DFT results

1. Ag2SrAs2 (space group #129): revPBE+D3(BJ) volume 21 Å³ per atom
2. ordered Mg0.5Cd0.5Al2O4 (space group #216), neutral V_O (next to 3 Al and 1 Mg), pure-element reservoirs, 28-atom supercell: GGA-PBE defect formation energy 6.6 eV
3. (111)-oriented cuprite-type Ag2O surface, 5.4 Å thick film: GGA-PBEsol computed band gap 0.7 eV [experiment: bulk Ag2O (Pn-3m): band gap = 1.4 eV]
4. (100)-oriented orthorhombic NiTiSi surface, 12.3 Å thick film: GGA-PBEsol computed band gap 0.0 eV
5. Sn2GeS2Se4, neutral Ge_Sn (next to 3 S and 3 Se) in a sheet, pure-element reservoirs, 27-atom supercell: r²SCAN (remark: doubtful: it includes the strain energy of another functional's geometry) defect formation energy 0.8 eV
6. NaYBi (space group I4/mmm), (001) surface, 8.3 Å film: GGA-PBEsol computed band gap 0.0 eV
7. Sc3AlN4 (space group R-3m), (11-20) surface, 4.7 Å film: SCAN electron affinity 3.3 eV
8. (001)-oriented pyrite-type CdS2 surface, 12.6 Å thick film: HSE06@PBE ionization potential 5.6 eV
9. (110)-oriented zincblende ZnS surface (space group #216), 11.4 Å thick film: HSE06@PBE computed band gap 3.6 eV [experiment: bulk ZnS (sphalerite, F-43m): band gap = 3.6 eV]
10. (11-20)-oriented ordered Cs0.5K0.5Br surface (space group #166), 7.4 Å thick film: GGA-PBE mean distance to the nearest neighbour 3.380 Å, distance between the film's outermost nuclei 5.176 Å, shortest distance between two atoms 3.294 Å
11. (100)-oriented BiNa3O4 surface (space group #121), 13.1 Å thick film: HSE06@PBE electron affinity 4.8 eV
12. K2PdBrCl3 (space group Amm2): GGA-PBEsol volume 30 Å³ per atom